DFT results

Within r2SCAN+rVV10, the reaction MoCl4* + H2 → MoHCl3* + HCl on CH3-terminated a-SiO₂ (a proxy for SiOCH, with Si-CH₃ and OH coverages of 2.8 and 1.4 nm⁻², respectively) holding the species formed in O-H* + MoCl₅ → O-MoCl₄* + HCl (1.45 nm² cell) (remark: not checked against measurements; one patch of a glass that a learned potential made; the reference surface relaxed to a lower form; the slab may have a lower form) is found to have a reaction energy including product desorption, relative to the separated reactants of 0.86 eV.
Within r2SCAN with semicore states, an O atom (bonded to 1 In and 2 Ga at 1.88 to 2.10 Å) in low-density amorphous InGaZnO₄ (5.24 g/cm³) (defect-free, quenched sample 5) (remark: such values missed their lab check; a learned potential made the glass) is found to have a ¹⁷O quadrupole coupling constant (C_Q) of 3.05 MHz.
Co at the Ru(0001)/bilayer graphene coincidence interface (one solute atom per 0.82 nm², matched at 13:16 surface cells, rotated by 13.9°, graphene strained by -1% and -1%) was studied in r2SCAN+rVV10 (remark: not checked against measurements; an idealized interface, with no sites tried inside the graphene), where its surface segregation energy E_seg^surf relative to substitution in bulk Ru, solute on the Ru fracture surface (negative if bound) equals -0.47 eV.
Within RPBE//rev-vdW-DF2, BH₃* + Cl* → BH₂* + HCl* over Mo(110) at an Cl precoverage of 5.3 per nm² (1.12 nm² cell) (remark: the layer rearranges into a higher form than its reference, and a lower one may exist; an adsorbed state may be short-lived) is found to have a reverse activation barrier from the separately adsorbed products of 0.47 eV.
Within r2SCAN, δ-NbNi₃ (r2SCAN structure, axes a < c < b) is found to have a ballistic conductance per unit area across the (111) plane of 0.555 ×10¹⁵ S/m².
A surface Hf atom (bonded to 6 O, and to N of the adsorbate; 1.4 Å below the adsorbate-free surface's top heavy atom; one of 2 alike) beside intact adsorbed N2H4 on bare monoclinic HfO2(-111) (coverage 0.76 per nm²) was studied in r2SCAN ΔSCF on r2SCAN+rVV10 geometries (remark: its lab check passed, but had no case like this; less sure for a transition metal in a compound), where its XPS chemical shift of Hf 4f7/2 from the substrate component equals 0.09 eV, its initial-state contribution to the Hf 4f7/2 core-level shift relative to the substrate peak equals 0.01 eV and its Hf 4f7/2 final-state shift vs. the substrate line equals 0.08 eV.
Within r2SCAN+rVV10, a near-interface oxygen vacancy at SiO₂/4H-SiC(112̄0) (0.0 Å into the amorphous SiO2 from interface 1, total charge 0, reaction: Si-Si + H2 → Si-H + H-Si) (remark: one path at one site in one model; may include a change elsewhere in the stack; not checked against measurements) is found to have a ΔETS vs. neutral site + H₂(g) of 2.09 eV and a final-state energy, EFS, with the bare neutral site and H₂ in the gas phase as the energy zero of 0.31 eV.
Within BEEF-vdW on rev-vdW-DF2 geometries, an ordered monolayer of the amine C4H11N (R-NH2 → RNH2*, R = butyl) on pristine m-WO₃(001) (1.84 molecules per nm², 1 per cell) (remark: not checked against measurements) is found to have a ΔE_rxn per molecule (vs uncoated surface + gas, negative if favourable) of -1.29 eV.